First-principles data

With r²SCAN+rVV10, we obtain for the reaction Zr-O + NH3 → Zr-NH2 + H-O of one molecule with one Zr-O bond in Zr₂Al₂O₇ in non-crystalline form (at one 2.02 Å bond picked as typical, with the attacked Zr bonded to 7 O, and the leaving O to 1 Al and 2 Zr at angles of 106° and 121° to the bond, with the molecule beside it, before it reacts) (remark: a learned potential made the glass; other bonds change too) a r(Zr_attacked–O_leaving) of 2.06 Å, a distance between the attacked Zr and the N of the molecule of 2.95 Å, a distance of the transferred hydrogen atom from the molecule's nitrogen atom of 1.03 Å and a distance between the leaving O and the transferred H of 1.80 Å.